formula	symmetry	system	functional	result
GeSi2O6	C222	-	PBEsol	mean electron effective mass 0.54 m_e
ordered YTa0.5Nb0.5O4	P2	-	PBEsol	hole mass (harmonic mean over directions) 1.761 m_e
RuCo4Ni2 intermetallic	Cm	-1.6% biaxial strain parallel to (010)	LDA	net magnetic moment 0.84 μB/atom
ordered In0.5Ga0.5Se	P-3m1	-	PET-OMAD-S+D3(BJ) (machine-learned potential)	bulk modulus 36 GPa
WSSe	P-6m2	-1.6% biaxial strain parallel to (0001)	PBE+D3(BJ)	strain normal to the (0001) plane 0.584 %
In2Al2S5O	C2	-	HSE06@PBE	computed band gap 1.70 eV
Ca2AgGe	Amm2	-	LAK	density of states within about 0.2 eV of the Fermi level 0.511 states/eV per atom; mean Fermi velocity 4.235 10⁵ m/s
TiTaCoAl5 intermetallic	P4/mmm	-	LDA	density of states within about 0.2 eV of the Fermi level 0.585 states/eV per atom